Computed values

substitutional N at the O site in low-density amorphous InGaZnO4 (ρ = 5.53 g/cm³) (charge +1, as N bonded to an O, with O bonded to Zn at 2.12 Å, In at 2.16 Å, and N bonded to Ga at 1.91 Å, In at 2.14 Å, In at 2.26 Å) was studied in DFT (r2SCAN) (remark: a learned potential made the glass), where its bond length d(O-N) equals 1.507 Å, its maximum harmonic wavenumber ν̃_max of the defect atoms, host held fixed equals 816 cm⁻¹, its QTAIM charge of that O atom equals -0.84 e and its QTAIM charge of that N atom equals -0.93 e.
the AbA BcB CbC BaB polytype of 4-layer MoSe2 (anion positions in capital letters, lowest atomic plane first) was studied in r²SCAN+rVV10, where its lattice const. (fixed to the 1L value) equals 3.302 Å.
Within harmonic transition-state theory on optB88-vdW//rev-vdW-DF2, the reaction Ni(CH3CH(CH3)NC(CH2)NCH(CH3)CH3)(iPr-amd)* → Ni(iPr-amd)* + CH3CH(CH3)NC(CH2)NCH(CH3)CH3* on Ni/Si-terminated NiSi(111) (iPr-amd: N,N'-diisopropylacetamidinate) (remark: the same calculation in rev-vdW-DF2 missed its lab check on barriers; the barrier may be far too high, as the path may not begin at the reactant's lowest pose) is found to have a decadic logarithm of the forward rate coefficient in s⁻¹ at 200 °C of 7.5, a decadic logarithm of the forward rate coefficient in s⁻¹ at 300 °C of 8.6, a decadic logarithm of the forward rate coefficient in s⁻¹ at 400 °C of 9.4 and a log10 k_b (s⁻¹ per site, unit coverages) at 300 °C of -4.2.
Within r²SCAN on r²SCAN+rVV10 geometries, Mg substituting for Ga at the 180° domain wall on (10-10) in wurtzite GaN (zigzag IDB* wall, defect charge q = -1, A_wall = 99 Å² per defect, flat-wall switching path) (remark: not checked against measurements) is found to have an activation energy for motion of an equal area of pristine domain wall of 3.418 eV.
strontium titanate (Pm-3m) (cubic perovskite, (110)[001] shear, remaining stress components relaxed) was studied in DFT (r2SCAN) (remark: this method missed its lab check; in r2SCAN the structure is unstable, or nearly so, even before it's strained; another distortion may set in much earlier; earlier instabilities weren't tested), where its ideal shear strength (first maximum of the true stress) equals 40.2 GPa.
the gas-phase dissociative ionization e⁻ + CoCl2(SMe2) → CoCl2⁺ + Me2S + 2 e⁻ was studied in ωB97M-V//ωB97X-D3(BJ) (remark: not checked against measurements), where its thermodynamic threshold (T = 0 K) equals 11.79 eV.
H2 adsorbed on Si-terminated CoSi2(111) precovered with 8.1 Cl per nm² (in-plane cell area 1.12 nm²) was studied in rev-vdW-DF2 (remark: this method missed its lab check on clean surfaces; the surface itself rearranges), where its adsorption energy E_ads (negative = bound) equals -0.04 eV and its shift in adsorption energy vs. the clean surface (positive if weaker) equals 0.01 eV.
Within LDA on r²SCAN+rVV10 geometries, a free-standing (011) slab of polar orthorhombic (Pca21) HfO2 with 8 cation layers (polar axis along c, 1 NH3 adsorbed on each surface per 37 Å² cell) (remark: not checked against measurements; it may have no barrier to the lower form; sensitive to the arrangement of H; only metastable) is found to have an E_vac at the face with positive polarisation charge referenced to E_vac at the face with negative polarisation charge of -2.20 eV.
A C atom (in C8H10O2Ru; bonded to O and Ru) of reacted tricarbonyl(2,3-dimethylbutadiene)ruthenium (split into C8H10O2Ru (on Mo and O) and CO (on Mo)) on (110) surface of molybdenum with a 2×1 superstructure of oxygen in threefold hollows at half-monolayer coverage (adsorbate coverage of 0.89 per nm²) was studied in r²SCAN+rVV10 (remark: other products may be lower), where its length of the C–O bond equals 1.15 Å, its length of the C–Ru bond equals 1.86 Å and its height above the topmost non-hydrogen atom of the adsorbate-free surface equals 2.1 Å.
H replacing C in 4H-silicon carbide (4H phase, k site of the C sublattice, net charge +1, with off-center relaxation of H) was studied in HSE06 (partly with r²SCAN force constants) + T-matrix (remark: not checked against measurements; the defect's scattering is probably a little low; a weak resonance can come from the cell's size; from a small supercell, whose images affect the defect strongly; rough, as an atom is too loosely held to be harmonic), where its ν_res for phonon scattering equals 3.5 THz.
An N atom (bonded to 2 H, and to Ti of the surface) of intact adsorbed NH2 on bare TiN(100) surface (adsorbate coverage of 0.86 per nm²) was studied in PBEsol ΔSCF on r²SCAN+rVV10 geometries (remark: its lab check passed, but had no case like this; the hole is probably overscreened in this small cell), where its Fermi-referenced N 1s XPS binding energy calibrated to a single measured peak equals 397.65 eV and its N 1s core-level shift with respect to the substrate line equals 0.21 eV.
Within r²SCAN + Boltzmann transport with electron-phonon scattering, C15 Al2Sc (Fd-3m) (remark: this method missed its lab check) is found to have an intrinsic (phonon-limited) resistivity ρ at 295 K of 15.9 μΩ·cm and a λ_mfp at 295 K, from ρλ/ρ_e-ph of 8.69 nm.
a bilayer of MoSSe (S-Mo-Se from the bottom) in AbA CbC stacking (sites lettered from the bottom, anions in capitals) was studied in DFT (LDA) (remark: not checked against measurements), where its E_v vs. top-surface vacuum level equals -4.810 eV and its CBM vs. vacuum (top surface) equals -3.837 eV.
C on Si's site next to Hf on Si's site in β-Si3N4 (P63/m) (charge 0, C1 but nearly Cs symmetry, local vibrational mode: the highest of 2, mainly a stretch of N-C) was studied in RPBE at r²SCAN's lattice, where its harmonic vibrational wavenumber equals 1316 cm⁻¹.
IrF* + H* → Ir* + HF* on Ir(111) was studied in r²SCAN+rVV10//rev-vdW-DF2 (remark: this method puts whole depositions too far uphill), where its reaction energy relative to isolated adsorbed species, without coadsorbate interactions equals 1.68 eV.
Within PBEsol on rescaled r²SCAN geometries, a free-standing 3.06 nm thick (110) film of gold (Fm-3m) (21-monolayer film, J ∥ [001], 300 K) (remark: not checked against measurements) is found to have a ballistic conductance per unit width of 30.7 G₀/nm, a Sharvin conductance per unit cross section G_Sh/A of 0.784 ×10¹⁵ S/m², a ballistic G/A as a fraction of the bulk value of 0.888 and a conductivity relative to bulk at the same constant relaxation time of 0.778.
Within optB88-vdW//rev-vdW-DF2, Ru(CH2C(CH)CH2) adsorbed on Ru(10-15) (remark: the same calculation in rev-vdW-DF2 missed its lab check) is found to have a formation energy relative to Ru(s), CH4(g) and H2(g) of 2.86 eV.
Within ωB97X-D3(BJ), gaseous SnCl3(OEt)⁺ (doublet, cation of: trichloro(ethoxo)tin) (remark: the ion is at best metastable) is found to have a shortest center-to-ligand Sn-Cl distance of 2.235 Å, a longest Sn(center)–Cl(ligand) distance of 2.251 Å, a Sn-O internuclear distance of 2.116 Å, a smallest chlorine–tin–chlorine angle of 115 deg, a widest angle at tin between two Sn–Cl bonds of 119 deg and a smallest ∠(Cl–Sn–O) of 99 deg.
An In atom (bonded to 5 O; 2.69 Å from the defect) at interstitial H (charge -1; as a hydroxyl; nearest metals Ga at 2.5 Å, In at 2.7 Å, In at 3.0 Å, In at 3.0 Å and In at 3.3 Å) in amorphous In-Ga-Zn oxide (In:Ga:Zn = 3:1:1) was studied in HSE06 on r²SCAN geometries (remark: such values missed their lab check, which had only other elements; a learned potential made the glass; it may ionize in a larger cell; metals trap two of the electrons, and in HSE06 such forms are almost never as stable as charge +1; includes a lasting rearrangement of the glass), where its quadrupole coupling constant C_Q of ¹¹⁵In equals -258 MHz.
Within r²SCAN+rVV10, monoclinic P21/c HfO2 with 12.5% cation-site Dy doping and 3.12% of O sites vacant for charge compensation (unstressed, disorder represented by a single Hf28Dy4O62 quasirandom cell) is found to have a β of 98.9 deg and a V/N_cation of 35.01 Å^3.
the NiI + O channel of gas-phase NiOI dissociation was studied in CCSD(T)//ωB97X-D3(BJ) (remark: not checked against measurements), where its bond dissociation energy at 0 K equals 3.27 eV.
Within DD-PBE0, N on O's site in amorphous In-Ga-Zn oxide (In:Ga:Zn = 3:2:1) (at an O site originally bonded to Ga at 1.85 Å, Ga at 1.88 Å, In at 2.20 Å, Fermi level at the conduction band minimum, against ½N2 and ½O2) (remark: a learned potential made the glass; not checked against measurements, and a related check on crystals missed; a single hole may be bound too weakly; one site in one model) is found to have an energy required to form the defect in charge state 0 of 4.54 eV.
Within ωB97M-V//ωB97X-D3(BJ), the gas-phase dissociation GeH3(NEt2) → GeH2(NEt2) + H (remark: not checked against measurements) is found to have a bond dissociation energy at 0 K of 3.33 eV.
the gas-phase dissociative electron attachment e⁻ + InMe2Et → InMeEt⁻ + CH3 was studied in ωB97M-V//ωB97X-D3(BJ) (remark: not checked against measurements), where its thermodynamic threshold (T = 0 K) equals 1.47 eV.
Within DFT (r2SCAN), an O atom (bonded to 1 Ga and 2 Zn; 3.42 Å from the defect) at an O vacancy (charge +2; the missing O was bonded to 3 In and 1 Zn; nearest metals In at 2.4 Å, In at 2.5 Å, Zn at 2.7 Å, In at 2.9 Å and Zn at 3.1 Å) in amorphous multicomponent oxide with In, Ga and Zn cations in a mole ratio of 5:1:6 (remark: not checked against measurements; a learned potential made the glass; without the cell's charged background, about 0.2 eV higher per unit of positive charge; with the core hole its sign may differ) is found to have an O 1s XPS binding energy shift (initial-state approximation) referenced to the mean of all O sites in the defect-free film of 0.60 eV and an initial-state contribution to the O 1s binding energy shift, referenced to the same atom with no defect present of 0.29 eV.
gaseous WO2(OMe)⁻ (anion of: methoxodioxotungsten) was studied in ωB97M-V//ωB97X-D3(BJ), where its ground state multiplicity M equals 1.
A C atom (bonded to O and 2 C) of intact adsorbed acetylacetone (enol) on bare cubic TaN(100), distorted (coverage 0.65 per nm²) was studied in r²SCAN ΔSCF on r²SCAN+rVV10 geometries (remark: not checked against measurements; the thin slab distorts; the surface is metastable, as it has a lower form; the slab is probably too thin, so it may be 0.4 eV off; at best metastable, as a reacted form is lower), where its core-level C 1s binding-energy shift (relative to C bonded to O and 2 C in gaseous Hacac, 1.25, 1.43 and 1.50 Å from its heavy neighbours, after adding the adsorbate-free surface's work function) equals -3.27 eV, its initial-state part of the C 1s shift (relative to C bonded to O and 2 C in gaseous Hacac, 1.25, 1.43 and 1.50 Å from its heavy neighbours, after adding the adsorbate-free surface's work function) equals -0.18 eV and its final-state (screening) part of the C 1s shift (relative to C bonded to O and 2 C in gaseous Hacac, 1.25, 1.43 and 1.50 Å from its heavy neighbours, after adding the adsorbate-free surface's work function) equals -3.09 eV.
polar orthorhombic (Pca21) ZrO2 with Sc on 3.12% of the cation sites and Ta on 3.12% of the cation sites (stress-free, one quasi-random Zr30ScTaO64 cell) was studied in DFT (LDA), where its mean static k value at fixed strain equals 24.7, its κ along the long axis a (static, fixed strain) equals 21.4, its clamped static relative permittivity along b equals 26.9 and its ε_c at fixed strain (static, polar axis) equals 25.6.
the pre-reaction adduct of Si(OCH3)3(CH2CH2CH3) with the OSiH2OSiH2OSiH2OSiH2 ring en route to Si(OCH3)2(CH2CH2CH3)(OSiH2OSiH2OSiH2OSiH2OCH3) in the gas phase (singlet; second reactant: a molecular model of a siloxane ring of four Si; surface modeled: silica) was studied in PW6B95-D3(BJ)//ωB97X-D3(BJ) (remark: not checked against measurements), where its enthalpy change from the free reactants at 298 K equals -49.5 kJ mol⁻¹.
the gas-phase reaction Y(vinyl)3 → YH(vinyl)2 + C2H2 was studied in transition-state theory on CCSD(T)//PBE0-D3(BJ) (remark: not checked against measurements; the saddle lies below the separated products), where its log10 k∞ (s⁻¹) at 200 °C equals -3.7, its log10 k∞ (s⁻¹) at 300 °C equals -0.4 and its log10 k∞ (s⁻¹) at 400 °C equals 1.7.
a free-standing (010) slab of polar orthorhombic (Pca21) Hf0.5Zr0.5O2 with 6 cation layers (P along c, Hf and Zr ordered on alternate planes, 2 NH substituted for as many O per 27 Å² on each face) was studied in r²SCAN+rVV10 (remark: the same calculation in HSE06 missed its lab check; sensitive to the arrangement of H; the k-mesh can miss a band edge), where its IP (bulk VBM, average of both sides) equals 6.21 eV.
the aqueous cleavage of the Si-N bond of Si(NHSiH3)(NH2)2-NHSiH3 (a cluster model of silicon nitride) by water (helped by H3PO4) (3 further explicit waters, etchant at 1 mol/L, associative path) was studied in PBE0-D3(BJ)/SMD//B3LYP-D4 (remark: this method missed its lab check), where its Gibbs free energy change from the separated reactants to the fourth intermediate (an adduct) at 25 °C equals -21.4 kJ mol⁻¹, its free energy of intermediate 5 (adduct) at 25 °C with respect to the separated reactants equals -31.4 kJ mol⁻¹, its TS6 Gibbs energy vs. free reactants (Si-N bond rupture, 25 °C) equals -21.2 kJ mol⁻¹ and its ΔG(separated reactants → product complex) at 25 °C equals -77.0 kJ mol⁻¹.